clean TiN(100), reaction [C4H9S]* + Ru(acac)2(CO)2 → [C4H9S]Ru(acac)2(CO)* + CO (Ru(acac)2(CO)2 = bis(acetylacetonato)dicarbonylruthenium) at a full inhibitor layer of butanethiol (bound by BuSH → C4H9S* + ½ H2; 5.6 per nm²), less one molecule per cell,, supercell area of 1.78 nm² by rev-vdW-DF2//r²SCAN+rVV10 (remark: not checked against measurements; the reference layer relaxed to a lower form) => E(separated products) − E(separated reactants) 3.54 eV